Computed values

Task: estimate the r²SCAN+U result for trigonal NiMg2O3 [P-3m1, trigonal] (remark: without LO-TO splitting).
Answer: highest zone-center phonon 644 cm-1

Task: estimate the r2SCAN result for NbPtGa [F-43m] (remark: without LO-TO splitting).
Answer: highest zone-center phonon 213 cm-1